Computed values

(AsF3)(BF3) [P21/c]
functional: r2SCAN+rVV10
formation energy: -2.7 eV atom⁻¹

tetragonal KFeB$_3$As [I4/mmm, #139]
functional: DFT-r2SCAN
formation energy: -0.2 eV atom⁻¹

monoclinic zinc diarsenide, spin-paired calculation
functional: r2SCAN+rVV10
formation energy: -0.2 eV atom⁻¹
observed: ZnAs2 (P21/c): formation enthalpy = -41.8 kJ/mol (single crystal, 298.15 K)

orthorhombic Ca$_3$LaAlAs$_4$ [Pnnm, #58]
functional: DFT-r2SCAN
formation energy: -1.3 eV atom⁻¹

La3CuO5 [R3m]
functional: DFT-r2SCAN
formation energy: -3.1 eV atom⁻¹

monoclinic NaAlTe$_2$ [C2, #5]
functional: DFT-r2SCAN
formation energy: -0.8 eV atom⁻¹

cubic NiCu$_3$ [Pm-3m, #221]
functional: DFT-r2SCAN
formation energy: 0.0 eV atom⁻¹

monoclinic Mg$_2$(CH$_2$O$_2$N)(BO$_3$) [P2$_1$, #4]
functional: r2SCAN+rVV10
formation energy: -1.9 eV atom⁻¹

orthorhombic Ni$_6$Ga$_3$GeAs$_2$ [Pmn2$_1$, #31]
functional: DFT-r2SCAN
formation energy: -0.3 eV atom⁻¹

monoclinic Li$_{12}$MnO$_7$ [C2, #5]
functional: r2SCAN+U
formation energy: -2.0 eV atom⁻¹

Ga2CrO5 [C2/m]
functional: r2SCAN+U+rVV10
formation energy: -2.1 eV atom⁻¹

orthorhombic Sr$_5$P$_2$O$_2$ [Pnma, #62]
functional: DFT-r2SCAN
formation energy: -2.0 eV atom⁻¹

orthorhombic Sr$_4$Ti$_4$O$_{11}$ [Amm2, #38]
functional: DFT-r2SCAN
formation energy: -3.3 eV atom⁻¹

trigonal Tl$_2$TeO$_6$ [P321, #150]
functional: r2SCAN+rVV10
formation energy: -1.0 eV atom⁻¹

Nb4Mn6CoSi [P-3m1]
functional: DFT-r2SCAN
formation energy: -0.2 eV atom⁻¹

rhombohedral beryllium carbonate (BeCO$_3$) [R-3c, #167]
functional: DFT-r2SCAN
formation energy: -1.8 eV atom⁻¹
observed: BeCO3 (phase not stated): formation enthalpy = -245 kcal/mol (298.15 K)

trigonal YFeAlSi$_2$ [P3m1, #156]
functional: DFT-r2SCAN
formation energy: -0.3 eV atom⁻¹

triclinic WP$_2$Se$_7$ [P-1, #2]
functional: r2SCAN+rVV10
formation energy: -0.2 eV atom⁻¹

monoclinic B$_3$N$_3$I$_2$ [Cm, #8]
functional: r2SCAN+rVV10
formation energy: -1.0 eV atom⁻¹

monoclinic Ni$_3$PtO$_5$ [C2/m, #12]
functional: r2SCAN+U
formation energy: -1.0 eV atom⁻¹

NiPd11Tl4H3 [Pmmm], no spin
functional: DFT-r2SCAN
formation energy: -0.2 eV atom⁻¹

monoclinic Au$_2$RuO$_5$ [C2/m, #12]
functional: DFT-r2SCAN
formation energy: -0.3 eV atom⁻¹

orthorhombic SnGeO [Cmcm, #63]
functional: r2SCAN+rVV10
formation energy: -0.7 eV atom⁻¹

orthorhombic AlSiO$_2$(BO$_3$) [Pca2$_1$, #29]
functional: r2SCAN+rVV10
formation energy: -3.0 eV atom⁻¹